hybrid DFT (HSE06) gives a pair made of substitutional Sc on the Hf site and substitutional Ta on the Hf site (ScHf–TaHf) in o-HfO2 (Pca2_1) (charge -1, spin 1/2, about C1 symmetry, nucleus: Hf with 7 O at 2.03 to 2.26 Å, 3.41 Å from the atom with the most spin) (remark: the electron may be partly the host's own) a net spin on the atom (in its Voronoi cell) of 0.007 electrons and a net d spin on the atom (in its PAW sphere) of 0.006 electrons.
DD-PBE0 on HSE06 geometries gives a pair made of a substitutional Au atom and a substitutional Se atom (AuSi–SeSi) in diamond cubic Si (Fd-3m) (charge +1, spin 1, about C3v symmetry, nucleus: Se with 3 Si at 2.42 to 2.43 Å and 1 Au at 2.74 Å, part of the defect, 2.74 Å from the atom with the most spin) (remark: the ground state is unsure) a net spin on the atom (in its Voronoi cell) of 0.018 electrons.
PBEsol on HSE06 geometries predicts that P on Si's site next to a vacancy of Si in 3C-SiC (F-43m) (3C polytype, charge -1, spin 1, about Cs symmetry, nucleus: Si with 4 C at 1.82 to 1.91 Å, 3.67 Å from the atom with the most spin) has a net spin on the atom (in its Voronoi cell) of 0.009 electrons.